Computed values

Li₂RaSiSe₄ [I4̄2m] by PET-MAD-S 1.6 (machine-learned potential) → cell volume per atom 26.7 Å³ per atom